Calculated properties

At the ωB97X-D3(BJ) level, gaseous ScCp2Br⁺ (doublet, cation of: bromobis(cyclopentadienyl)scandium) shows a minimum Sc–C distance between central atom and ligand of 2.387 angstrom, a largest Sc–C separation between centre and ligand of 2.530 angstrom, a Sc–Br distance of 2.438 angstrom, a lowest value of ∠Br–Sc–Cp of 103 °, a maximum Br–Sc–Cp_cent angle of 124 ° and a Cp(centroid)–Sc–Cp(centroid) angle of 132 °.